Calculated properties

Cs₂TlSn₂Br₇ (I4/mmm, No. 139) by r2SCAN+rVV10 -> electron occupation of the 5p subshell per cesium atom 6.0, band center ε_5p − E_VBM of occupied Cs states -9.07 eV, electron occupation of the 6s subshell per thallium atom 2.0, band center ε_6s − E_VBM of occupied Tl states -6.20 eV, electron occupation of the 6p subshell per thallium atom 0.6, electron occupation of the 5s subshell per tin atom 1.9
Ba₃In₂Ga₂Ge₄ (P3̄m1, No. 164) by r2SCAN -> electron occupation of the 4s subshell per gallium atom 1.3, occupied Ga 4s band center relative to the Fermi level -6.64 eV, electron occupation of the 4p subshell per gallium atom 2.5, occupied Ga 4p band center relative to the Fermi level -2.97 eV, electron occupation of the 4s subshell per germanium atom 1.4, occupied Ge 4s band center relative to the Fermi level -8.55 eV
La₂(SeO₄)₃ (C2/c, No. 15) by r2SCAN -> electron occupation of the 2p subshell per oxygen atom 4.8, band center ε_2p − E_VBM of occupied O states -1.94 eV
Rb₄CaCd₃Br₁₂ (Im3̄m, No. 229) by r2SCAN+rVV10 -> electron occupation of the 4p subshell per rubidium atom 6.0, band center ε_4p − E_VBM of occupied Rb states -9.52 eV, electron occupation of the 4d subshell per cadmium atom 10, band center ε_4d − E_VBM of occupied Cd states -7.25 eV, electron occupation of the 4p subshell per bromine atom 5.7, band center ε_4p − E_VBM of occupied Br states -1.27 eV
CrAsTe₄ (P2/m, No. 10) by r2SCAN+rVV10 -> electron occupation of the 5s subshell per tellurium atom 1.9, occupied Te 5s band center relative to the Fermi level -11.05 eV, electron occupation of the 5p subshell per tellurium atom 4.2, occupied Te 5p band center relative to the Fermi level -2.71 eV
Sc₃Zn₄Ge₄ (C2/m, No. 12) by r2SCAN -> electron occupation of the 4p subshell per germanium atom 3.7, occupied Ge 4p band center relative to the Fermi level -3.67 eV
Ti₆RhAl₂ (P6̄2m, No. 189) by r2SCAN -> electron occupation of the 3d subshell per titanium atom 2.9, occupied Ti 3d band center relative to the Fermi level -1.30 eV, electron occupation of the 4d subshell per rhodium atom 8.3, occupied Rh 4d band center relative to the Fermi level -3.49 eV, electron occupation of the 3p subshell per aluminum atom 2.6, occupied Al 3p band center relative to the Fermi level -2.33 eV
CsCdInTe₃ (C2/c, No. 15) by r2SCAN+rVV10 -> electron occupation of the 5p subshell per cesium atom 6.0, band center ε_5p − E_VBM of occupied Cs states -8.37 eV, electron occupation of the 4d subshell per cadmium atom 10, band center ε_4d − E_VBM of occupied Cd states -8.07 eV, electron occupation of the 5s subshell per indium atom 1.1, band center ε_5s − E_VBM of occupied In states -5.60 eV